Computed values

Q: What does r²SCAN give for the Sr-Mg-Zn compound Sr5MgZn4 (space group P4/mmm, #123)?
A: The unscreened Drude plasma frequency ħω_p is 4.42 eV, the smallest principal Drude plasma energy ħω_p is 4.31 eV, the lowest-energy plasmon is 9.30 eV, the −Re(ε)/Im(ε) at a wavelength of 633 nm is 0.56, the solar absorptance αs (opaque) is 32 % and the T_lum (film thickness 10 nm) is 39 %.

Task: estimate the r²SCAN result for rock-salt titanium(IV) carbide (space group Fm-3m, #225).
Answer: unscreened Drude plasma frequency ħω_p 3.82 eV, lowest-energy plasmon 11.97 eV, solar absorptance αs (opaque) 49 %, T_lum (film thickness 10 nm) 26 % and mean imaginary part of the interband dielectric function from 800 to 2500 nm 26

Task: estimate the r²SCAN result for the Pt-In compound Pt3In7 (space group Im-3m, #229).
Answer: unscreened Drude plasma frequency ħω_p 4.68 eV, lowest-energy plasmon 12.49 eV, −Re(ε)/Im(ε) at a wavelength of 633 nm 0.05, solar absorptance αs (opaque) 39 %, T_lum (film thickness 10 nm) 18 % and mean imaginary part of the interband dielectric function from 800 to 2500 nm 31

Task: estimate the r²SCAN result for the Ba-Al-Sn compound Ba2AlSn2 (space group Ibam, #72).
Answer: unscreened Drude plasma frequency ħω_p 2.68 eV, smallest principal Drude plasma energy ħω_p 1.31 eV, lowest-energy plasmon 10.60 eV, solar absorptance αs (opaque) 59 %, T_lum (film thickness 10 nm) 35 % and hyperbolic window width 0.00 eV

Q: What does r²SCAN give for Cu4AuSb (space group F-43m)?
A: The unscreened Drude plasma frequency ħω_p is 5.67 eV, the lowest-energy plasmon is 15.17 eV, the −Re(ε)/Im(ε) at a wavelength of 633 nm is 0.97, the solar absorptance αs (opaque) is 27 %, the T_lum (film thickness 10 nm) is 26 % and the mean imaginary part of the interband dielectric function from 800 to 2500 nm is 66.

Q: What does r²SCAN give for Th3Ni2B2C3 (space group I4/mmm, #139)?
A: The unscreened Drude plasma frequency ħω_p is 3.99 eV, the smallest principal Drude plasma energy ħω_p is 2.32 eV, the lowest-energy plasmon is 15.65 eV, the solar absorptance αs (opaque) is 52 %, the T_lum (film thickness 10 nm) is 27 % and the hyperbolic window width is 0.00 eV.

Q: What does r²SCAN give for the barium rhodium arsenide BaRh2As2 (space group C2/c, #15)?
A: The unscreened Drude plasma frequency ħω_p is 2.48 eV, the smallest principal Drude plasma energy ħω_p is 2.18 eV, the lowest-energy plasmon is 12.71 eV, the solar absorptance αs (opaque) is 49 %, the T_lum (film thickness 10 nm) is 35 % and the hyperbolic window width is 0.00 eV.

Task: estimate the r²SCAN result for the Sr-Mg-In compound SrMg5In7 (space group Imm2, #44).
Answer: unscreened Drude plasma frequency ħω_p 5.16 eV, smallest principal Drude plasma energy ħω_p 4.92 eV, lowest-energy plasmon 11.14 eV, −Re(ε)/Im(ε) at a wavelength of 633 nm 0.75, solar absorptance αs (opaque) 22 % and T_lum (film thickness 10 nm) 14 %